Simulation summary

We ran ωB97X-D3(BJ) on the reactant complex (RC) for the ligand-exchange reaction PtHF$_5$ + BH$_3$ → PtH$_2$F$_4$ + BH$_2$F in the gas phase (triplet multiplicity) and found that its B-F distance (bond that the reaction forms) is 1.38 Å and its B-F Mayer bond order (bond that the reaction forms) is 0.91.